HSE06@PBE predicts that SnGe$_{6}$SeTe$_{6}$ (space group Cm, no. 8) has a theoretical band gap of 0.63 eV.

HSE06@PBE predicts that HfBa$_{2}$O$_{4}$ (space group I4/mmm, no. 139) (-3% strain along the [001] axis, no transverse cell relaxation) has a theoretical band gap of 5.00 eV.